DFT results

r2SCAN+D3(BJ)-ATM predicts that a Rh dopant on a Cu site (Rh_Cu) in chalcopyrite copper indium telluride (sublattice concentration 1/8) (remark: doubtful) has a substitutional energy of 0.98 eV.
r2SCAN+rVV10 predicts that Si substituting for Pt in Pt2Al3 [P-3m1] (1 in 18) (remark: doubtful) has a substitutional energy of 3.51 eV.
r²SCAN predicts that a Ge dopant on a Pt site (Ge_Pt) in L12 Pt3Al (sublattice concentration 1/24) has a substitutional energy of -0.36 eV.
LDA gives Sb substituting for Ge in Mg8SiGe3 [Pm-3m] (1 in 6) (remark: doubtful: it includes the strain energy of another functional's geometry) a substitutional energy of 0.22 eV.
mBEEF gives a S dopant on an As site (S_As) (next to 4 In) in In7GaP4As4 [Pmm2] (sublattice concentration 1/8) (remark: doubtful: it includes the strain energy of another functional's geometry) a substitutional energy of -0.04 eV.
PBEsol predicts that a Cr dopant on a Fe site (Cr_Fe) (next to 8 Fe) in D03 Fe3Ga (sublattice concentration 1/24) (remark: doubtful) has a substitutional energy of 0.44 eV.
r2SCAN+D3(BJ) predicts that a Nb dopant on a Hf site (Nb_Hf) in 1T-hafnium ditelluride [P-3m1] (sublattice concentration 1/9) has a substitutional energy of 1.83 eV.
r2SCAN+D3(BJ)-ATM gives a Ta dopant on a Zr site (Ta_Zr) (site 3 of 3) in HfZr3S6Se2 [P2/m] (sublattice concentration 1/6) a substitutional energy of 2.21 eV.
HSE06 predicts that a Pd dopant on a Rh site (Pd_Rh) in ScRhGa5 [P4/mmm] (sublattice concentration 1/4) has a substitutional energy of 0.63 eV.
WC predicts that an As dopant on a Se site (As_Se) (site 2 of 3) in Pb7S4Se3 [P1] (sublattice concentration 1/6) (remark: doubtful: it includes the strain energy of another functional's geometry) has a substitutional energy of 1.43 eV.
LDA predicts that a Ge dopant on a C site (Ge_C) (site 3 of 3) in Sn3Si4C3 [P1] (sublattice concentration 1/9) (remark: doubtful: it includes the strain energy of another functional's geometry) has a substitutional energy of -0.40 eV.
HSE06 predicts that Sb substituting for Ge (4-fold site) in GeS [Amm2] (1 in 12) (remark: doubtful: it includes the strain energy of another functional's geometry) has a substitutional energy of 0.68 eV.
r2SCAN+SOC predicts that a Hf dopant on a Pd site (Hf_Pd) in orthorhombic palladium diselenide (sublattice concentration 1/8) (remark: doubtful: it includes the strain energy of another functional's geometry) has a substitutional energy of -1.63 eV.
HSE06 gives a Sb dopant on a Te site (Sb_Te) in YAsTe [Pnma] (sublattice concentration 1/8) (remark: doubtful: it includes the strain energy of another functional's geometry) a substitutional energy of 1.79 eV.
HSE06 gives an Ag dopant on a Cd site (Ag_Cd) (site 3 of 3) in Cd3Ga2HfO8 [P1] (sublattice concentration 1/6) a substitutional energy of 3.05 eV.
MACE-MPA-0 (machine-learned potential) predicts that a S dopant on a Br site (S_Br) (3-fold site) in Cs3Li2Br5 [Cm] (sublattice concentration 1/15) has a substitutional energy of 2.18 eV.
SevenNet-l3i5 (machine-learned potential) predicts that a Br dopant on a Te site (Br_Te) (site 3 of 3) in TiPt2Se3Te3 [P3m1] (sublattice concentration 1/12) (remark: doubtful: it includes the strain energy of another functional's geometry) has a substitutional energy of 0.27 eV.
r²SCAN predicts that a Ba dopant on a K site (Ba_K) (site 1 of 2) in Cs3RbK2Sb2 [P3m1] (sublattice concentration 1/8) has a substitutional energy of -0.39 eV.
MACE-MPA-0 (machine-learned potential) predicts that Cu substituting for Zn (next to 4 Te) in HgZnSeTe [P-4m2] (1 in 8) has a substitutional energy of 0.67 eV.
r²SCAN predicts that Zn substituting for Al (next to 4 As) in In3Al2As4Sb [C2] (1 in 6) has a substitutional energy of 1.04 eV.
PBEsol gives a Se dopant on an O site (Se_O) (site 3 of 3) in La3SnO3 [P-1] (sublattice concentration 1/12) a substitutional energy of 3.18 eV.
HSE06 gives a W dopant on a Ta site (W_Ta) in TaFeSi [Pnma] (sublattice concentration 1/8) a substitutional energy of 0.98 eV.
PBEsol gives a Sn dopant on an Al site (Sn_Al) (site 4 of 6) in Al3As2Sb [P1] (sublattice concentration 1/12) a substitutional energy of 1.15 eV.
r2SCAN+rVV10 predicts that Ga substituting for Si in Ag2CdSiS4 [Pmn21] (1 in 4) has a substitutional energy of 0.87 eV.